Zr₃S in P4₂/n, no. 86
functional: DFT (r2SCAN)
D_calc: 6.58 g/cc
ΔE vs. competing phases: 36 meV/atom
crystal binding energy relative to isolated atoms: 5.91 eV per atom
electronic density of states at the Fermi level N(EF): 0.63 per eV per atom

CoZn₃ in I4/mmm, no. 139
functional: DFT (r2SCAN)
maximum on-site magnetic moment: 1.28 μB
magnetization: 0.24 T
unsigned degree of spin polarisation at EF: 53 %
energetic preference for ferromagnetism over the lowest-lying alternative ordering: 10 meV per magnetic atom

Mn3Zn11 in Immm
functional: DFT (r2SCAN)
D_calc: 7.15 g/cc
ΔE vs. competing phases: 56 meV/atom
crystal binding energy relative to isolated atoms: 1.88 eV per atom
electronic density of states at the Fermi level N(EF): 0.30 per eV per atom

Mn₄As₃ in C2/m, no. 12
functional: DFT (r2SCAN)
D_calc: 6.16 g/cc
ΔE vs. competing phases: 23 meV/atom
crystal binding energy relative to isolated atoms: 3.49 eV per atom
electronic density of states at the Fermi level N(EF): 0.28 per eV per atom

19H-SiC
functional: DFT (r2SCAN)
E_f: -0.30 eV per atom
expt.: SiC (phase not stated): formation enthalpy -62.76 kJ/mol (298 K)

LaRhTe in F-43m, no. 216
functional: DFT (r2SCAN)
ΔE (ZrBeSi-type phase − this phase): -5 meV/atom

Li₃Al₂ in R-3m, no. 166
functional: DFT (r2SCAN)
fully quasi-harmonic mean linear thermal expansivity at room temperature computed with r2SCAN: 27.9 ppm/°C
fraction of the positive contribution to thermal expansion canceled by modes with negative Grüneisen parameters at room temperature (r2SCAN): 0.00 %
minimum principal CTE α_min at room temperature (r2SCAN): 21.5 ppm/°C
maximum coefficient of linear thermal expansion in any direction at room temperature (r2SCAN): 33.2 ppm/°C

InAsTe3 in R3m
functional: r²SCAN+rVV10
calculated Eg^dir: 0.94 eV

half-Heusler TiPdSn in F-43m, no. 216
functional: hybrid DFT (HSE06)
calculated Eg^dir: 1.64 eV
calculated SOC-corrected band gap: 0.71 eV

Ba2Sr(AsO4)2 in R-3m
functional: DFT (r2SCAN)
mean atomic volume: 15.3 Å³ per atom

Sr₂Cu₃O₅ in Cmmm, no. 65
functional: DFT (r2SCAN)
mean atomic volume: 13.2 Å³ per atom

Ti4Ge3Si in P21/m
functional: DFT (r2SCAN)
shear modulus of elasticity: 85 GPa
Young's modulus E: 211 GPa

Y₄CoSn₈ in Pmm2, no. 25
functional: DFT (r2SCAN)
shear modulus of elasticity: 39 GPa
Young's modulus E: 98 GPa

Cd2Si2Sb3P in C2, (010) surface
functional: DFT (r2SCAN)
surface energy: 0.60 J m-2

orthorhombic Sb₂S₃, (101)-oriented surface
functional: r²SCAN+rVV10
surface energy: 0.29 J m-2

Te in P3₁21, no. 152
functional: DFT (r2SCAN)
D_calc: 5.82 g/cc
ΔE vs. competing phases: 0 meV/atom
crystal binding energy relative to isolated atoms: 2.27 eV per atom
expt.: density 6.25 g/cm³ (hexagonal-rhombohedral), cohesive energy 47.6 kcal/mol